Computed values

compound & system & functional & total spin-up minus spin-down population of the C atoms [electrons] & total spin-up minus spin-down population of the Ge atoms [electrons] & total spin-up minus spin-down population of the Si atoms [electrons] & total spin-up minus spin-down population of the V atoms [electrons] \\
\hline
4H-carborundum & vanadium on the Si site paired with Ge on the Si site, 4H crystal, complex on hexagonal (h) and cubic (k) silicon sites, Q = 0, electron spin 1/2, roughly Cs geometry & HSE06 & -0.07 & 0.00 & 0.06 & 1.02 \\